Simulation summary

## Sr2Fe(CN)2 in I4/mmm
DFT (r2SCAN) results
max. atomic moment: 2.04 μB
μ0M: 0.20 T
absolute value of the spin polarization at EF: 61 %
energy of the lowest non-ferromagnetic order relative to the ferromagnetic state: 6 meV per magnetic atom

## CrCo5Ge2 in P4/mmm
DFT-PBE results
net spin moment: 1.00 μB per atom

## La3SbTe3 in R3c
r2SCAN+rVV10 results
cell volume per atom: 32.2 A^3/atom

## LiBaBi in Pnma
hybrid DFT (HSE06) results
calculated Eg (direct): 0.94 eV

## YMgB4 in Cmmm
DFT (r2SCAN) results
cell volume per atom: 10.8 A^3/atom

## MnFeCo3 in P2/m
DFT (r2SCAN) results
cell volume per atom: 11.6 A^3/atom

## Mg3Sc2Si3O12 in Pnma
DD-r2SCANH results
calculated bandgap: 8.58 eV

## Fe2GaF3 in C2
r2SCAN+U results
net spin moment: 0.00 μB per atom